First-principles data

β-Si$_{3}$N$_{4}$ (P6$_{3}$/m, hexagonal), complex formed by an O interstitial defect and P substituting for Si ($\mathrm{O_{i}}$–$\mathrm{P_{Si}}$), charge 0, spin 1/2, about Cs symmetry, nucleus: Si with 4 N at 1.72 to 1.73 Å, 1.72 Å from the atom with the most spin, mean of 2 alike; r²SCAN on HSE06 geometries (remark: the isotropic part lacks core polarization); Fermi-contact hyperfine coupling a for silicon-29: 32.5 MHz; anisotropic ²⁹Si hyperfine constant b (A∥ = a + 2b): 0.62 MHz
diamond cubic Si (Fd-3m), Pt on Si's site next to interstitial C, charge -1, spin 1/2, about Cs symmetry, nucleus: Si with 4 Si at 2.30 to 2.36 Å, 3.36 Å from the atom with the most spin, mean of 2 alike; PBEsol on HSE06 geometries (remark: another electronic state than HSE06's; the isotropic part lacks core polarization); Fermi-contact hyperfine coupling a for silicon-29: -2.16 MHz; anisotropic ²⁹Si hyperfine constant b (A∥ = a + 2b): -2.86 MHz
3C-SiC, complex formed by a Si vacancy and a C vacancy ($\mathrm{V_{Si}}$–$\mathrm{V_{C}}$), 3C polytype, charge +1, spin 3/2, about C3v symmetry, nucleus: Si with 4 C at 1.88 to 1.89 Å, 4.61 Å from the atom with the most spin, mean of 3 alike; PBEsol on HSE06 geometries (remark: a state with opposed spins is lower; not HSE06's ground state; the isotropic part lacks core polarization); Fermi-contact hyperfine coupling a for silicon-29: -2.37 MHz; anisotropic ²⁹Si hyperfine constant b (A∥ = a + 2b): -0.49 MHz
alpha-quartz SiO$_{2}$, C substituting for O ($\mathrm{C_{O}}$), charge -1, spin 1/2, about C1 symmetry, nucleus: Si with 3 O at 1.65 to 1.66 Å and 1 C at 1.74 Å, 1.74 Å from the atom with the most spin; PBEsol on HSE06 geometries (remark: the isotropic part lacks core polarization); Fermi-contact hyperfine coupling a for silicon-29: 42.3 MHz; anisotropic ²⁹Si hyperfine constant b (A∥ = a + 2b): -3.83 MHz